the fourth transition state in the aqueous cleavage of the Si-O bond of Si(OH)F2-OH by acid hydrolysis with H3O⁺, 3 further explicit waters, etchant at 1 mol/L, associative path; at this point: Si-O breaks / B3LYP-D4/C-PCM / Si–O_LG distance (LG: leaving group) 2.615 Å / unsigned wavenumber of the imaginary mode 76 cm^-1
NEt3 adsorbed on bare Mo(110), coverage 0.89 × 10¹⁴ cm⁻², molecular state / r2SCAN+rVV10 / q_ads (Bader, net) -0.09 e / adsorbate-induced work-function shift, Δφ -1.41 eV
SiO2/Ge(001) interface, O atom (bonded to 2 Si at 1.61 to 1.63 Å with an angle of 131°; 1.1 Å into the amorphous SiO2 from the interface) in a stack / PBEsol ΔSCF on HSE06 geometries (remark: atoms' shifts narrowly missed their lab check; one small model of the interface) / O 1s binding energy shift relative to the average inside the amorphous SiO2 -0.58 eV / initial-state O 1s core-level shift with respect to the average line position inside the a-SiO2 -0.07 eV / O 1s final-state shift vs. the mean BE inside the a-SiO2 layer -0.51 eV
Cl on O's site in amorphous InGaZnO4 of low density (4.75 g/cm³), charge -1, as a chloride ion, with two electrons trapped near it, with Cl bonded to Zn at 2.31 Å, In at 2.76 Å / r2SCAN (remark: a learned potential made the glass; the ion has left its site, so it's more like an interstitial near a neutral vacancy) / largest harmonic vibrational wavenumber with only the defect atoms free to move 234 cm^-1 / Bader effective charge of that Cl -0.68 e
ruthenium monosilicide (RuSi) (No. 221), substitutional platinum on the ruthenium site / r2SCAN + defect scattering theory (remark: not checked against measurements; may not be converged with the cell's size; spin-orbit coupling would change it) / dilute-limit defect resistivity per at.% 1.61 μΩ cm per at.%
monoclinic (P21/c) HfO2 with Sc on 12.5% of the cation sites and Nb on 12.5% of the cation sites, stress-free, one quasi-random Hf24Sc4Nb4O64 cell / r2SCAN+rVV10 / effective coordination number around Sc 6.4 / average length of bonds to Sc 2.137 Å / effective coordination number around Hf 6.7 / average length of bonds to Hf 2.122 Å / effective coordination number around Nb 6.5 / average length of bonds to Nb 2.039 Å
amorphous Al2O3, one Ne atom, at one cell's bottleneck, in a ring of 5 Al and 5 O atoms, centred 1.81 Å from the nearest atom of the undisturbed glass, closest contact Ne to Al 2.17 Å / transition-state theory on r2SCAN+rVV10 (remark: not checked against measurements; a learned potential made the glass; bonds of the glass change; uncertain by an order of magnitude or more; a real film may be far more permeable) / decadic logarithm of the gas permeability coefficient in mol·m⁻¹·s⁻¹·Pa⁻¹ for that cell at infinite dilution and 25 °C -68.0 / decadic logarithm of the gas permeability coefficient in mol·m⁻¹·s⁻¹·Pa⁻¹ for that cell at infinite dilution and 200 °C -48.1 / decadic logarithm of the gas permeability coefficient in mol·m⁻¹·s⁻¹·Pa⁻¹ for that cell at infinite dilution and 400 °C -38.0
polar o-HfO2(001) (space group Pca2_1) between TaN(001) electrodes in short circuit, 8 cation layers thick, rock-salt TaN strained to match the film, abrupt interfaces, single domain, polarization referenced to cubic fluorite, layers numbered from the interface the polarization points away from / r2SCAN+rVV10 (remark: not checked against measurements; the electrode is strained by up to 6.4%; an electrode reconstructed) / local cation–anion polar displacement normal to the interface at cation plane 2 0.25 Å / local cation–anion polar displacement normal to the interface at cation plane 3 0.25 Å / local cation–anion polar displacement normal to the interface at cation plane 4 0.26 Å / local cation–anion polar displacement normal to the interface at cation plane 5 0.26 Å / local cation–anion polar displacement normal to the interface at cation plane 6 0.26 Å / local cation–anion polar displacement normal to the interface at cation plane 7 0.24 Å
wurtzite GaN with Sr on 12.5% of the cation sites and Ge on 12.5% of the cation sites, stress-free, one quasi-random Ga36Sr6Ge6N48 cell, single domain / r2SCAN+rVV10 / e33 (clamped-ion) -0.79 C/m² / internal-relaxation part of the piezoelectric stress coefficient e33 1.51 C/m² / clamped-ion elastic constant C33 397 GPa
rutile germanium dioxide (No. 136), substitutional aluminum on the germanium site, charge 0, spin 1/2, about Cs symmetry, nucleus: O with 3 Ge at 1.87 to 1.93 Å, 2.65 Å from the atom with the most spin, mean of 2 alike / PBEsol on HSE06 geometries / a_iso(¹⁷O) -0.84 MHz / ¹⁷O axial hyperfine parameter b with A∥ = a + 2b -4.48 MHz / e²qQ/h for ¹⁷O 7.29 MHz / atomic spin population (Voronoi partitioning) 0.025 electrons
MgAl2O4 spinel (Fd-3m), C on Al's site / r2SCAN with HSE06 band edges (remark: the host's gap may be too narrow; this method missed its lab check) / (+1/0) thermodynamic transition level above the valence band edge 4.02 eV / (+1/0) thermodynamic transition level below the conduction band edge 3.17 eV / (0/-1) thermodynamic transition level above the valence band edge 5.07 eV / (0/-1) thermodynamic transition level below the conduction band edge 2.11 eV
clean copper (111) surface, RuO4 adsorbed on a full inhibitor layer of 3-hexyne (bound by hexyne → C6H9* + ½ H2; 2.7 per nm²), less one molecule per cell,, supercell area 1.48 nm², p_gas = 10 Pa / transition-state theory on rev-vdW-DF2//r2SCAN+rVV10 (remark: not checked against measurements; with estimated vibrations) / log10(θ) at adsorption-desorption equilibrium for the intact molecule, 250 °C, reactions ignored 0.0
amorphous SiO2 with 4.1 OH per nm², intact adsorbed TaF5, coverage 0.69 per nm² / r2SCAN on r2SCAN+rVV10 geometries (remark: one small patch, and a learned potential made the glass; the surface is metastable, as it has a lower form) / vacuum level (VL) shift due to the adsorbate, referenced to the adsorbate-free surface 0.41 eV
dissociation of adsorbed CH3CCH into CH2CCH* and H* on Al-terminated RuAl(100) / harmonic transition-state theory on rev-vdW-DF2 (remark: this method missed its lab check on barriers) / 300 °C reverse rate constant per site at unit coverages, log10(k/s⁻¹) 1.6 / log10 of the reaction probability per incident gas molecule at 300 °C -1.7
initially bare Ru(0001), then modified (added H: 1.3 per nm²), recoil ejection of H from the surface, kick along the outward normal to the H atom, which has 3 H-Ru bonds to the surface and is outermost, 0.76 nm² cell at 0 K / PBEsol on r2SCAN geometries (remark: the same calculation in r2SCAN missed its lab check on differences between elements' cohesive energies) / rigid dissociation energy for loss of neutral H (no atoms relaxed) 3.13 eV
t-ZrO2:Nd (P42/nmc) with 18.8% Nd on the cation sublattice and 4.69% charge-compensating V_O on the O sublattice, unstressed, disorder represented by a single Zr26Nd6O61 quasirandom cell / LDA (remark: the same calculation in r2SCAN+rVV10 missed its lab check; the tetragonal cell is distorted, and is tetragonal only on average; nearer to cubic than to tetragonal) / mean static k value at fixed strain 38.9 / minimum principal static dielectric constant (clamped, constant strain) 27.9 / intermediate principal static dielectric constant at constant strain 31.4 / maximum principal value of the clamped static dielectric tensor (constant strain) 57.4
Σ = 19 (331)[1-10] symmetrical tilt GB in fcc Ag / r2SCAN (remark: not checked against measurements) / W_sep (to plain, relaxed crystal faces) 1.62 J m⁻² / ideal brittle fracture energy of the perfect lattice on the GB planes 2.11 J m⁻²
anatase TiO2 (I41/amd), C on O's site, with the pure elements as reservoirs / HSE06 (remark: an unsure finite-size correction; not checked against measurements) / midgap formation energy -1.34 eV / most stable charge state with the Fermi level at midgap 6 e / E_form at the VBM (q = +6) -12.39 eV
hydrogenated amorphous Si network (H12Si108) in which 10% of the atoms are H, reaction Si-H + HF → Si-F + H2 of one molecule with one Si-H bond, at one 1.49 Å bond picked as typical, with the attacked Si bonded to 2 H and 2 Si, and the leaving H to 1 Si / rev-vdW-DF2 on r2SCAN+rVV10 geometries (remark: barely checked against measurements; a learned potential made the glass; probably about 0.2 eV too low, to judge by coupled cluster on molecules) / barrier height from the molecule's lowest-energy configuration adjacent to the bond 0.89 eV
Al0.75Sc0.25N (wurtzite), Mg content 4.17% and Hf content 4.17% of cation sites, σ = 0, monodomain, single SQS configuration, Al32Sc12Hf2Mg2N48 / r2SCAN+rVV10 (remark: not checked against measurements) / second-order elastic constant C11 314 GPa / second-order elastic constant C12 147 GPa / second-order elastic constant C13 131 GPa / second-order elastic constant C33 225 GPa / second-order elastic constant C44 102 GPa
CH2CHC adsorbed on the Si-terminated TaSi2(10-12) surface / r2SCAN+rVV10//rev-vdW-DF2 (remark: the same calculation in rev-vdW-DF2 missed its lab check; the surface itself rearranges) / formation energy (reference species: CH4(g), H2(g)) 2.89 eV
silicon carbide (SiC) (No. 186), Holt-type inversion boundary lying in the (10-10) plane, laterally displaced from the ideal structure / LDA on r2SCAN geometries (remark: not checked against measurements) / fault energy per unit area 1928 mJ/m²
gaseous SnF3Cl, name: chlorotrifluorotin / ωB97M-V//ωB97X-D3(BJ) / Cl 3p contribution to the orbital from which the electron is removed in vertical ionisation 94 % / rms radius of the orbital vacated by ionization without geometry relaxation 1.3 Å
clean Si(001)-2×1, reaction SiH4(g) → SiH3* + H* (dissociative adsorption; SiH3 goes to the Si atom and H to the Ga atom) at the two atoms of one dimer (bare Si and bare Ga), 2.36 nm² cell / r2SCAN+rVV10 / ΔE_ZPE of the intrinsic activation barrier (adsorbed state → TS) -0.04 eV / ZPE correction to the apparent activation barrier, measured from the separated reactants 0.00 eV / zero-point energy correction to the adsorption energy before reaction 0.04 eV / ZPE correction to the reaction energy, separated reactants → product 0.01 eV